| compound | case | method | remark | initial-state part of the Al 2p3/2 shift (relative to Al bonded to 3 C in gaseous AlEt3) [eV] |
|---|---|---|---|---|
| (0001)-oriented hexagonal La2O3 with a hydroxylated surface carrying 10.0 OH sites per nm² | Al atom (in C4H10Al; bonded to 2 C, and to 2 O of the surface) of the adsorbed product of the step O-H* + AlEt3 → O-AlEt2* + C2H6, coverage 0.83 per nm² | r²SCAN ΔSCF on r²SCAN+rVV10 geometries | not checked against measurements; one of several forms of this termination; the surface is metastable, as it has a lower form; the product may have lower forms | -1.50 |